Crystal	Method	Mean Bader charge (Zr) [e]	Mean Bader charge (Cu) [e]
CsCl-type ZrCu	DFT-r2SCAN	1.25	-1.25